Crystal	Functional	Remark	Activation barrier from the separately adsorbed reactants [eV]
CNC(CH3)NC* + O* → CNC(CH2)NC* + OH* on Ru(0001)	optB88-vdW//rev-vdW-DF2	the same calculation in rev-vdW-DF2 missed its lab check	1.53